{"compound": "Pb2V6O", "space_group": "P-3m1, #164", "method": "SCAN", "N(E) within ~0.4 eV of E_F [states/eV per atom]": 0.660}
{"compound": "TaHf7C6N2", "space_group": "Cm, #8", "system": "neutral Ta-on-Hf antisite (site 6 of 7), 48-atom cell", "method": "DFT (PBEsol)", "N(E) within ~0.4 eV of E_F [states/eV per atom]": 0.223}
{"compound": "InPd2O4", "space_group": "C2/c, #15", "system": "Sn-on-In substitution, 1 in 4", "method": "DFT (PBEsol)", "N(E) within ~0.4 eV of E_F [states/eV per atom]": 0.217}
{"compound": "Al2NbTi5C4", "space_group": "P3m1, #156", "system": "neutral Al vacancy (next to 6 Al and 6 Ti), 48-atom cell", "method": "DFT (PBEsol)", "N(E) within ~0.4 eV of E_F [states/eV per atom]": 0.410}
{"compound": "Pt5TiP", "space_group": "P4/mmm, #123", "system": "Hf-on-Ti substitution, 1 in 4", "method": "r2SCAN meta-GGA", "N(E) within ~0.4 eV of E_F [states/eV per atom]": 0.538}
{"compound": "HfTi3C2Si2", "space_group": "Pm", "system": "neutral Si vacancy (10-fold site), 32-atom cell", "method": "r²SCAN+SOC", "N(E) within ~0.4 eV of E_F [states/eV per atom]": 0.430}
{"compound": "CrHfAs", "space_group": "P31m, #157", "system": "Mo-on-Cr substitution, 1 in 9", "method": "SOGGA", "N(E) within ~0.4 eV of E_F [states/eV per atom]": 0.713}
{"compound": "RhV7", "space_group": "Im-3m, #229", "system": "Fe-on-Rh substitution, 1 in 4", "method": "r2SCAN meta-GGA", "N(E) within ~0.4 eV of E_F [states/eV per atom]": 1.195}